{"compound": "ordered Mg0.5Zn0.5O", "space_group": "R-3m", "method": "r²SCAN+D4", "total energy with respect to the P-3m1-ordered phase [meV/atom]": -1.035}